Relaxed structures from a DFT study of W on Si's site at the perfect screw dislocation in Si (Fd-3m)

They can include metastable forms and reference structures, such as a clean host or a free molecule. Learned potentials proposed many of the starting structures, and made any amorphous part.

The defect in the dipole's cell (Si575W, charge +2), relaxed in r2SCAN:
576
Lattice="20.3435 -18.8596 1.9249 19.8426 18.8596 -1.9245 0 0 15.3992" pbc="T T T"
Si 28.893 9.809 -0.956
Si 13.277 8.987 -0.725
Si 26.66 9.061 -0.74
Si 13.274 6.625 -0.642
Si 15.502 9.774 -0.566
Si 24.413 13.012 -0.58
Si 17.765 5.877 -0.463
Si 24.443 5.924 -0.526
Si 19.974 9.042 -0.499
Si 22.196 9.846 -0.538
Si 15.501 12.133 -0.54
Si 22.19 12.207 -0.489
Si 17.72 12.935 -0.459
Si 19.983 6.682 -0.449
Si 22.243 2.766 -0.283
Si 17.793 3.52 -0.314
Si 17.708 15.293 -0.322
Si 19.915 16.106 -0.298
Si 19.83 18.459 -0.055
Si 15.741 0.361 -0.023
Si 22.288 0.413 -0.026
Si 39.025 0.384 -0.008
Si 13.572 -0.451 0.052
Si 26.666 -0.36 0.087
Si 5.588 0.443 0.079
Si 24.66 -3.507 0.404
Si 13.505 -2.812 0.365
Si 28.77 0.555 0.396
Si 5.481 2.788 0.359
Si 34.512 3.468 0.394
Si 26.879 -2.688 0.545
Si 32.293 2.654 0.524
Si 11.319 -3.702 0.648
Si 7.713 3.511 0.609
Si 11.308 -6.023 0.722
Si 7.707 5.885 0.703
Si 29.153 -6.669 0.835
Si 30.012 6.667 0.852
Si 30.021 9.026 0.925
Si 9.055 -6.69 1.044
Si 9.923 6.652 1.046
Si 9.926 9.014 0.961
Si 31.364 -5.882 1.141
Si 31.373 -3.507 1.216
Si 27.758 6.011 1.178
Si 12.161 9.763 1.166
Si 25.55 9.849 1.232
Si 27.743 3.695 1.258
Si 14.409 5.845 1.329
Si 25.547 12.215 1.295
Si 6.763 -2.661 1.378
Si 12.203 2.681 1.351
Si 16.632 6.643 1.436
Si 23.327 6.708 1.409
Si 16.626 9.002 1.377
Si 23.321 9.067 1.371
Si 18.847 9.805 1.425
Si 14.384 12.909 1.375
Si 4.544 -3.483 1.498
Si 33.598 -2.792 1.516
Si 14.425 3.486 1.491
Si 21.107 5.906 1.484
Si 18.838 12.164 1.464
Si 21.056 12.969 1.457
Si 10.287 -0.546 1.61
Si 18.919 2.737 1.646
Si 25.566 2.797 1.555
Si 21.13 3.548 1.628
Si 21.03 15.326 1.602
Si 33.491 -0.449 1.826
Si 2.18 0.417 1.9
Si 12.409 0.357 1.89
Si 18.991 0.385 1.924
Si 25.498 0.441 1.909
Si 35.705 0.36 1.909
Si 16.785 -0.429 1.965
Si 23.338 -0.379 1.956
Si 6.667 -0.337 2.029
Si 19.143 -16.124 2.179
Si 21.355 -15.309 2.2
Si 21.288 -3.539 2.216
Si 16.836 -2.786 2.193
Si 21.341 -12.952 2.335
Si 19.091 -6.7 2.344
Si 14.622 -3.589 2.295
Si 23.499 -2.723 2.265
Si 35.653 2.704 2.268
Si 4.353 3.574 2.284
Si 16.875 -12.224 2.378
Si 23.56 -12.149 2.409
Si 16.874 -9.863 2.431
Si 23.564 -9.79 2.443
Si 19.096 -9.059 2.387
Si 14.634 -5.947 2.426
Si 21.309 -5.895 2.355
Si 14.653 -13.029 2.471
Si 25.793 -6.629 2.514
Si 10.157 -2.771 2.516
Si 12.414 -9.096 2.627
Si 25.785 -8.984 2.578
Si 12.418 -6.745 2.634
Si 28.048 -3.493 2.572
Si 31.156 3.49 2.565
Si 28.028 -5.86 2.695
Si 8.808 2.868 2.657
Si 31.152 5.852 2.705
Si 8.704 0.563 2.934
Si 28.788 0.587 2.871
Si 28.896 9.832 2.904
Si 7.938 -5.866 3.035
Si 11.055 5.849 3.039
Si 32.514 -6.744 3.065
Si 28.907 2.894 3.099
Si 13.284 8.981 3.134
Si 26.662 9.086 3.144
Si 7.947 -3.496 3.155
Si 30.262 -2.762 3.153
Si 11.056 3.483 3.185
Si 13.284 6.623 3.216
Si 26.659 6.733 3.158
Si 24.44 5.939 3.336
Si 19.972 9.034 3.35
Si 15.504 9.776 3.287
Si 22.195 9.836 3.311
Si 15.501 12.135 3.314
Si 24.411 12.999 3.259
Si 34.72 -3.596 3.432
Si 17.76 5.869 3.386
Si 19.98 6.674 3.401
Si 22.188 12.197 3.358
Si 17.718 12.939 3.396
Si 36.928 -2.786 3.539
Si 3.394 -2.715 3.48
Si 15.569 2.702 3.478
Si 17.787 3.51 3.537
Si 24.455 3.585 3.473
Si 17.692 15.298 3.533
Si 22.248 2.772 3.577
Si 19.9 16.109 3.558
Si 3.221 -0.375 3.824
Si 36.876 -0.433 3.786
Si 26.773 -0.327 3.777
Si 15.621 0.358 3.847
Si 39.076 0.383 3.834
Si 19.802 18.458 3.846
Si 13.391 -0.455 3.94
Si 20.109 -0.398 3.88
Si 5.392 0.437 3.9
Si 22.296 0.422 3.866
Si 32.517 0.36 3.862
Si 22.485 -16.093 4.101
Si 18.024 -15.346 4.139
Si 17.958 -3.566 4.133
Si 20.17 -2.752 4.113
Si 30.404 -0.557 4.097
Si 24.644 -3.486 4.247
Si 13.496 -2.802 4.216
Si 5.462 2.796 4.213
Si 18.005 -12.988 4.283
Si 24.682 -12.931 4.337
Si 20.224 -12.181 4.271
Si 20.221 -9.821 4.314
Si 15.759 -6.724 4.339
Si 22.441 -6.656 4.303
Si 17.978 -5.923 4.265
Si 34.523 3.487 4.254
Si 13.539 -12.242 4.441
Si 15.759 -9.084 4.372
Si 22.443 -9.017 4.354
Si 24.663 -5.849 4.396
Si 26.861 -2.664 4.356
Si 32.305 2.682 4.393
Si 26.906 -12.15 4.506
Si 13.541 -9.888 4.508
Si 26.908 -9.796 4.517
Si 11.262 -3.524 4.463
Si 7.649 3.684 4.497
Si 11.27 -5.9 4.559
Si 7.663 6.003 4.569
Si 29.148 -6.689 4.677
Si 30.025 6.659 4.694
Si 29.138 -9.046 4.757
Si 9.924 9.026 4.813
Si 30.023 9.021 4.77
Si 9.053 -6.665 4.904
Si 9.915 6.668 4.893
Si 31.403 -6.03 4.974
Si 31.427 -3.711 5.007
Si 27.801 5.913 5.035
Si 12.166 9.743 5.034
Si 27.809 3.55 5.121
Si 25.534 9.877 5.09
Si 6.774 -2.694 5.199
Si 12.213 2.65 5.229
Si 14.407 5.835 5.188
Si 16.627 8.998 5.228
Si 23.316 9.068 5.227
Si 25.532 12.23 5.153
Si 14.383 12.906 5.235
Si 4.552 -3.501 5.335
Si 21.103 5.907 5.339
Si 16.631 6.638 5.288
Si 23.322 6.708 5.269
Si 18.849 9.803 5.274
Si 18.844 12.163 5.312
Si 21.064 12.972 5.305
Si 33.602 -2.818 5.356
Si 25.588 2.8 5.396
Si 14.432 3.471 5.35
Si 21.039 15.331 5.446
Si 8.684 0.533 5.456
Si 18.92 2.738 5.498
Si 21.132 3.549 5.484
Si 33.666 -0.464 5.702
Si 6.563 -0.37 5.733
Si 25.697 0.46 5.714
Si 16.806 -0.428 5.779
Si 23.48 -0.361 5.794
Si 2.171 0.413 5.813
Si 19.006 0.386 5.769
Si 35.824 0.353 5.77
Si 12.302 0.325 5.883
Si 19.159 -16.125 6.03
Si 21.369 -15.315 6.049
Si 16.838 -2.781 6.038
Si 14.624 -3.589 6.143
Si 21.297 -3.524 6.069
Si 23.511 -2.708 6.117
Si 35.672 2.694 6.114
Si 4.346 3.573 6.144
Si 21.35 -12.957 6.186
Si 16.884 -12.212 6.232
Si 19.103 -9.049 6.241
Si 19.1 -6.69 6.199
Si 21.319 -5.882 6.207
Si 14.664 -13.015 6.331
Si 23.568 -12.155 6.26
Si 16.882 -9.853 6.284
Si 23.564 -9.798 6.292
Si 14.637 -5.946 6.269
Si 25.79 -9.017 6.421
Si 12.412 -6.729 6.438
Si 25.786 -6.655 6.354
Si 28.002 -3.511 6.382
Si 8.816 2.757 6.364
Si 31.145 3.487 6.43
Si 12.412 -9.087 6.451
Si 28.008 -5.874 6.531
Si 10.167 -2.881 6.509
Si 30.398 -0.603 6.567
Si 31.146 5.854 6.558
Si 30.255 -2.906 6.829
Si 10.265 -0.575 6.785
Si 28.896 9.816 6.75
Si 32.524 -6.776 6.938
Si 7.921 -5.86 6.896
Si 11.039 5.847 6.881
Si 7.918 -3.495 7.035
Si 28.934 2.784 7.03
Si 11.026 3.479 7.006
Si 26.661 6.731 6.969
Si 13.281 8.972 6.999
Si 26.659 9.079 6.972
Si 13.275 6.614 7.071
Si 15.504 9.769 7.138
Si 24.414 13.012 7.123
Si 17.764 5.877 7.239
Si 24.45 5.924 7.185
Si 19.974 9.041 7.203
Si 22.196 9.846 7.164
Si 15.504 12.127 7.164
Si 22.19 12.206 7.211
Si 17.721 12.932 7.244
Si 34.71 -3.597 7.287
Si 3.413 -2.718 7.32
Si 15.583 2.708 7.337
Si 24.478 3.565 7.331
Si 19.983 6.682 7.254
Si 36.913 -2.785 7.402
Si 22.265 2.767 7.427
Si 17.795 3.521 7.389
Si 17.701 15.289 7.377
Si 19.909 16.106 7.401
Si 32.387 0.28 7.577
Si 3.361 -0.374 7.682
Si 20.147 -0.393 7.73
Si 36.8 -0.441 7.722
Si 26.728 -0.331 7.743
Si 15.74 0.365 7.683
Si 22.378 0.419 7.712
Si 39.006 0.377 7.728
Si 19.831 18.458 7.661
Si 13.573 -0.45 7.755
Si 5.587 0.443 7.781
Si 28.875 0.558 7.856
Si 22.475 -16.092 7.97
Si 18.034 -15.343 7.988
Si 17.961 -3.556 7.985
Si 20.179 -2.747 7.968
Si 18.012 -12.986 8.133
Si 20.229 -12.179 8.119
Si 17.976 -5.916 8.115
Si 24.651 -3.49 8.09
Si 13.508 -2.81 8.067
Si 5.48 2.788 8.061
Si 34.514 3.453 8.092
Si 24.681 -12.93 8.199
Si 20.227 -9.82 8.164
Si 15.758 -9.08 8.223
Si 22.448 -9.014 8.203
Si 15.755 -6.72 8.192
Si 22.447 -6.654 8.153
Si 24.669 -5.849 8.239
Si 26.865 -2.665 8.205
Si 32.302 2.617 8.21
Si 13.532 -12.228 8.293
Si 11.321 -3.7 8.349
Si 7.713 3.513 8.31
Si 26.897 -12.131 8.406
Si 13.53 -9.863 8.357
Si 26.902 -9.781 8.394
Si 11.31 -6.02 8.424
Si 7.706 5.888 8.403
Si 29.131 -6.67 8.526
Si 29.134 -9.035 8.614
Si 30.028 6.665 8.551
Si 30.027 9.025 8.627
Si 9.057 -6.685 8.747
Si 9.922 6.656 8.746
Si 9.924 9.021 8.661
Si 31.379 -6.008 8.812
Si 31.419 -3.674 8.77
Si 27.788 3.675 8.932
Si 27.781 5.996 8.873
Si 12.155 9.772 8.884
Si 25.549 9.851 8.942
Si 14.408 5.847 9.04
Si 25.547 12.217 9.001
Si 6.764 -2.661 9.078
Si 12.202 2.68 9.051
Si 16.631 6.644 9.138
Si 23.328 6.708 9.113
Si 16.626 9.003 9.081
Si 23.321 9.067 9.073
Si 18.846 9.806 9.126
Si 14.383 12.911 9.076
Si 4.546 -3.483 9.198
Si 33.576 -2.808 9.209
Si 14.423 3.487 9.195
Si 21.108 5.905 9.186
Si 18.839 12.164 9.165
Si 21.056 12.969 9.157
Si 10.285 -0.546 9.308
Si 18.924 2.737 9.347
Si 25.615 2.795 9.267
Si 21.137 3.546 9.33
Si 21.029 15.325 9.299
Si 33.269 -0.494 9.637
Si 2.18 0.418 9.606
Si 12.405 0.356 9.588
Si 19.005 0.385 9.624
Si 16.794 -0.429 9.664
Si 23.504 -0.354 9.706
Si 6.672 -0.336 9.727
Si 35.553 0.317 9.654
Si 25.735 0.448 9.689
Si 19.135 -16.128 9.895
Si 21.35 -15.309 9.908
Si 21.312 -3.524 9.924
Si 16.84 -2.784 9.895
Si 21.341 -12.95 10.041
Si 19.1 -6.694 10.046
Si 14.625 -3.587 9.997
Si 23.536 -2.708 9.976
Si 35.604 2.665 9.988
Si 4.355 3.58 9.986
Si 16.876 -12.228 10.079
Si 23.563 -12.141 10.112
Si 16.877 -9.864 10.132
Si 23.571 -9.778 10.144
Si 19.1 -9.056 10.088
Si 14.636 -5.945 10.128
Si 21.322 -5.884 10.056
Si 14.654 -13.039 10.17
Si 25.807 -6.597 10.208
Si 28.043 -3.397 10.226
Si 10.156 -2.77 10.215
Si 12.419 -9.094 10.33
Si 25.795 -8.964 10.276
Si 12.42 -6.744 10.336
Si 29.149 0.494 10.307
Si 31.167 3.445 10.26
Si 28.044 -5.807 10.394
Si 8.81 2.871 10.356
Si 31.152 5.818 10.401
Si 30.368 -2.786 10.594
Si 8.707 0.565 10.633
Si 28.897 9.825 10.604
Si 7.937 -5.865 10.737
Si 11.056 5.853 10.738
Si 32.506 -6.73 10.79
Si 28.922 2.787 10.753
Si 13.276 9.001 10.849
Si 26.667 9.066 10.844
Si 7.947 -3.495 10.856
Si 11.058 3.486 10.884
Si 13.28 6.637 10.924
Si 26.672 6.704 10.857
Si 24.445 5.93 11.034
Si 19.972 9.035 11.049
Si 15.503 9.781 10.989
Si 22.193 9.838 11.01
Si 15.498 12.14 11.016
Si 24.41 13.002 10.961
Si 34.713 -3.595 11.128
Si 17.758 5.87 11.085
Si 19.978 6.676 11.099
Si 22.188 12.198 11.058
Si 17.716 12.941 11.095
Si 36.92 -2.787 11.236
Si 3.394 -2.714 11.177
Si 15.566 2.7 11.176
Si 17.783 3.511 11.232
Si 24.469 3.574 11.173
Si 17.693 15.299 11.229
Si 22.258 2.769 11.277
Si 19.902 16.109 11.254
Si 3.234 -0.374 11.521
Si 36.827 -0.433 11.484
Si 15.613 0.356 11.538
Si 39.043 0.379 11.533
Si 19.814 18.46 11.524
Si 13.385 -0.457 11.635
Si 20.131 -0.4 11.569
Si 5.401 0.441 11.597
Si 22.33 0.418 11.56
Si 27.033 -0.328 11.691
Si 31.908 0.087 11.679
Si 22.487 -16.09 11.805
Si 17.987 -15.37 11.849
Si 17.962 -3.569 11.833
Si 20.176 -2.754 11.815
Si 13.492 -2.803 11.914
Si 5.469 2.8 11.911
Si 17.987 -13.008 11.988
Si 24.687 -12.923 12.037
Si 20.212 -12.19 11.974
Si 20.219 -9.827 12.015
Si 15.758 -6.731 12.04
Si 22.447 -6.653 12.004
Si 17.977 -5.927 11.964
Si 24.663 -3.484 11.961
W 29.528 -1.128 12.032
Si 34.411 3.389 11.961
Si 13.532 -12.261 12.139
Si 15.755 -9.093 12.072
Si 22.444 -9.016 12.056
Si 24.678 -5.847 12.102
Si 26.916 -2.688 12.113
Si 32.167 2.508 12.126
Si 26.911 -12.136 12.206
Si 13.537 -9.902 12.21
Si 26.917 -9.777 12.216
Si 11.259 -3.526 12.163
Si 7.655 3.692 12.194
Si 11.268 -5.902 12.259
Si 7.669 6.012 12.266
Si 29.151 -6.649 12.371
Si 30.019 6.631 12.389
Si 29.147 -9.017 12.451
Si 9.929 9.043 12.506
Si 30.018 8.999 12.466
Si 9.052 -6.67 12.604
Si 9.92 6.681 12.588
Si 31.372 -5.893 12.653
Si 31.448 -3.515 12.685
Si 27.809 5.839 12.722
Si 12.149 9.82 12.728
Si 27.824 3.45 12.821
Si 25.535 9.87 12.784
Si 6.773 -2.692 12.898
Si 12.213 2.65 12.927
Si 14.407 5.834 12.885
Si 16.627 9 12.927
Si 23.316 9.068 12.922
Si 25.533 12.226 12.851
Si 14.379 12.926 12.932
Si 4.552 -3.499 13.035
Si 14.432 3.469 13.047
Si 21.101 5.908 13.033
Si 16.63 6.639 12.987
Si 23.319 6.708 12.961
Si 18.849 9.805 12.973
Si 18.844 12.166 13.01
Si 21.063 12.973 13.004
Si 33.642 -2.783 13.071
Si 25.583 2.769 13.1
Si 21.04 15.332 13.144
Si 8.688 0.536 13.155
Si 18.913 2.737 13.19
Si 21.124 3.551 13.175
Si 33.532 -0.433 13.347
Si 6.567 -0.368 13.432
Si 18.986 0.383 13.441
Si 35.729 0.358 13.438
Si 16.792 -0.434 13.463
Si 23.462 -0.375 13.505
Si 2.18 0.415 13.501
Si 25.683 0.429 13.456
Si 12.301 0.325 13.581
Si 19.148 -16.129 13.73
Si 21.361 -15.317 13.748
Si 16.831 -2.787 13.733
Si 14.618 -3.595 13.84
Si 21.299 -3.535 13.769
Si 23.518 -2.719 13.831
Si 35.645 2.694 13.808
Si 4.351 3.575 13.84
Si 21.347 -12.959 13.885
Si 16.843 -12.255 13.932
Si 19.087 -9.068 13.939
Si 19.091 -6.705 13.898
Si 21.314 -5.894 13.908
Si 14.612 -13.085 14.032
Si 23.568 -12.154 13.96
Si 16.862 -9.884 13.983
Si 23.568 -9.795 13.992
Si 14.632 -5.953 13.967
Si 12.405 -9.099 14.149
Si 25.796 -9.011 14.123
Si 12.408 -6.738 14.136
Si 25.795 -6.648 14.063
Si 28.051 -3.509 14.127
Si 8.818 2.76 14.062
Si 31.089 3.459 14.142
Si 28.024 -5.875 14.247
Si 10.165 -2.88 14.208
Si 31.122 5.831 14.265
Si 30.324 -0.44 14.402
Si 10.266 -0.574 14.485
Si 32.488 -6.667 14.638
Si 7.92 -5.861 14.594
Si 30.272 -2.788 14.569
Si 11.04 5.852 14.576
Si 26.662 6.707 14.649
Si 7.916 -3.495 14.734
Si 11.028 3.483 14.703
Si 28.893 2.746 14.805
Si 34.726 -3.581 14.995
Si 3.413 -2.717 15.018
Si 15.583 2.704 15.032
Si 24.456 3.567 15.015
Si 36.928 -2.779 15.101
Si 32.388 0.327 15.303
Si 3.362 -0.373 15.376
Si 20.085 -0.402 15.405
Si 36.826 -0.429 15.353
Si 22.481 -16.09 15.662
Si 18.014 -15.348 15.681
Si 17.949 -3.566 15.678
Si 20.163 -2.756 15.659
Si 18.001 -12.993 15.829
Si 20.22 -12.185 15.815
Si 17.967 -5.926 15.812
Si 24.686 -12.928 15.896
Si 20.22 -9.827 15.861
Si 15.746 -9.093 15.921
Si 22.442 -9.022 15.902
Si 15.746 -6.73 15.889
Si 22.44 -6.664 15.853
Si 24.663 -5.864 15.947
Si 13.509 -12.25 15.992
Si 26.902 -12.127 16.104
Si 13.519 -9.88 16.054
Si 26.91 -9.776 16.096
Si 29.146 -9.032 16.312
